Simulation summary

Si(111) slab whose topmost Si atoms each carry one H, reaction Si-H* + GaMe3 → Si-GaMe2* + CH4 (ligand exchange on a hydrogen-ended surface), 1.15 nm² cell
functional: r2SCAN+rVV10
change in outward dipole moment per cell from the initial surface to the transition state: 0.20 e Å
Hirshfeld charge Q_Hirsh (reacting Si, TS): 0.01 e
Hirshfeld charge Q_Hirsh (reacting H, TS): -0.01 e
Hirshfeld charge Q_Hirsh (reacting Ga, TS): 0.35 e
Hirshfeld charge Q_Hirsh (reacting C, TS): -0.18 e
change in slab dipole per cell along the outward normal from before to after the step, once any volatile product has left: 0.16 e Å

elementary step SiBr₃I* → SiBr₃* + I* on Si-terminated MoSi₂(101̄1) (hexagonal phase)
functional: harmonic transition-state theory on RPBE//rev-vdW-DF2
remark: the surface itself rearranges; the reactant is unbound in this method, so this means little
log10 of the forward rate constant in s⁻¹ at 200 °C: 7.9
log10 of the forward rate constant in s⁻¹ at 300 °C: 8.7
log10 of the forward rate constant in s⁻¹ at 400 °C: 9.3

amorphous InGaZnO₄, Zn atom (neighbours O at 1.86, 1.92 and 2.14 Å; H at 1.70 Å; nearest metal In at 2.97 Å; 1.7 Å from the defect) at an O vacancy holding one H (charge +1; as H on metal; the missing O was bonded to 1 In and 3 Zn; nearest metals Zn at 1.8 Å, Zn at 2.0 Å, In at 2.2 Å, Zn at 2.6 Å and Ga at 3.3 Å)
functional: DFT (r2SCAN)
remark: such values missed their lab check; a learned potential made the glass
C_Q (e²qQ/h) of ⁶⁷Zn: 28.4 MHz
asymmetry parameter of the nuclear quadrupole interaction: 0.34

Gd-Ta co-doped m-HfO₂ (P21/c), 12.5 cat% Gd and 12.5 cat% Ta, stress-free, one quasi-random Hf24Gd4Ta4O64 cell
functional: hybrid DFT (HSE06)
ε_r^S (static, mean): 18.5
smallest principal component of the clamped static dielectric tensor: 15.2
intermediate principal static dielectric constant at constant strain: 19.0
largest principal low-frequency dielectric constant, clamped (fixed strain): 21.2

reactant-complex minimum on the gas-phase potential energy surface for HfCl₄ + SiH₃OH → Hf(OSiH₃)Cl₃ + HCl, singlet; second reactant: a molecular model of a lone silanol, in its smallest model; surface modeled: silica
functional: ωB97M-V//ωB97X-D3(BJ)
remark: not checked against measurements
H_rel (298 K, separated reactants as zero): -69.7 kJ mol⁻¹

cubic Rh (Fm3̄m, no. 225), Mo on a lattice site (MoRh)
functional: PBEsol + defect scattering theory
specific residual resistivity (dilute limit): 1.90 μΩ cm per at.%

aqueous-phase silicon–oxygen bond cleavage by HF₂⁻ in hydrogen silsesquioxane modeled as the SiH₃–OSiH₃ cluster, 3 further explicit waters, etchant at 1 mol/L, associative path
functional: PBE0-D3(BJ)/SMD//B3LYP-D4
remark: this method missed its lab check; the change with temperature is unreliable
log10 of the per-bond transition state theory rate in s⁻¹ at 80 °C in 1 M etchant: 1.9

short-circuited TiN(111)/Hf₀.₅Zr₀.₅O₂(001)/TiN(111) capacitor with a polar Pca2_1 film and Ti-terminated electrodes, 8 cation planes thick, ordered alloy, rock-salt TiN strained to fit the film, abrupt single-domain model, polarization counted from cubic fluorite, with 1/2 O added for each outermost cation at its top interface, polarized toward the top interface
functional: RPBE on r2SCAN+rVV10 geometries
remark: not checked against measurements; the reference film became distorted at an interface
top-interface CBO shift from the stoichiometric-interface value: -0.06 eV